Simulation summary

Formula & Space group & Case & Theory & Result \\
\hline
AlPtTh & No. 157 & neutral Pt vacancy (VPt) (6-fold site), periodic cell with 54 atoms & DFT-HSE06 & density of states within about 0.4 eV of the Fermi energy 0.417 states/eV per atom \\
Nb3MoCo8 & Cm & - & DFT-r2SCAN & density of states within about 0.4 eV of the Fermi energy 1.417 states/eV per atom \\
Ni7PdCu4Sn4 & Pmmm & - & optB86b-vdW & density of states within about 0.4 eV of the Fermi energy 0.556 states/eV per atom \\
Fe$_{6}$SiSn$_{2}$ & No. 189 & - & DFT-PBEsol & density of states within about 0.4 eV of the Fermi energy 0.886 states/eV per atom; spin polarization near the Fermi level -71.09 %; max. atomic spin moment m$_{s}$ 2.301 Bohr magnetons; MCA energy (positive for easy-axis anisotropy) -0.087 meV per atom; MCA energy density (+ easy axis, − easy plane) -1.042 MJ/m³; m$_{L}$ (most magnetic element) 0.063 Bohr magnetons \\